Computed values

[DFT-HSE06] CuO10P2Ti2(10-1) slab [P21/c, no. 14], outermost layer TiO2, subsurface O, from the bulk band edges: EA = 4.59 eV